DFT results

1. hafnon (HfO₄Si): PBE0 magnetic moment 0.00 μB/atom
2. HfZr₂ (P6₃/mmc, hexagonal): r2SCAN magnetic moment 0.00 μB/atom
3. MoN₄SrZn₂ (P3₁21, trigonal): r2SCAN magnetic moment 0.00 μB/atom
4. B₁₆Rh₉Sc₅Y₄Zr₂ (P6/mmm, hexagonal): r2SCAN magnetic moment 0.00 μB/atom
5. Li₂MnNiO₈P₂ (P2₁/m, monoclinic): r2SCAN+U magnetic moment 0.00 μB/atom
6. K2Gd3YCl8 (P-1): r2SCAN magnetic moment 0.00 μB/atom
7. Ag₂O₄Zn₃ (Cc, monoclinic): r2SCAN magnetic moment 0.00 μB/atom
8. MnRuGa6 (Pmn21): r2SCAN magnetic moment 0.00 μB/atom
9. C₂ILi₃ (Cm, monoclinic): r2SCAN magnetic moment 0.00 μB/atom
10. Hg₂ScSn (P4/mmm, tetragonal): r2SCAN+rVV10 magnetic moment 0.00 μB/atom
11. AlGaSe₂Te (Cc, monoclinic): rev-vdW-DF2 magnetic moment 0.00 μB/atom
12. Hf3MoAs6 (P21/m): r2SCAN+rVV10 magnetic moment 0.00 μB/atom